DFT results

Ca2Zr3O8 (C2/m); GGA-PBEsol; modulus of rigidity (Hill average) 50.15 GPa; Hill-averaged Young's modulus 132.4 GPa; ν_VRH 0.320; longitudinal wave velocity of the polycrystalline aggregate 6.581 km/s; polycrystalline shear wave velocity 3.384 km/s
Mo3VS6Se2 (Pm), neutral Se-on-S antisite defect (site 2 of 6), periodic cell with 24 atoms; PBEsol+DMFT; largest paramagnetic-state d-shell local moment at long times 0.281 μB; largest instantaneous d-shell magnetic moment 1.806 μB
La2Ni2Sn (P4/mbm); DFT-LDA; density of states within about 0.4 eV of the Fermi energy 0.741 states/eV per atom
rock-salt InTe, Sb dopant on an In site, 3.7% Sb doping; HSE12s (remark: doubtful: the k-mesh, or the interpolation on it, may be too coarse); density of states within about 0.4 eV of the Fermi energy 0.435 states/eV per atom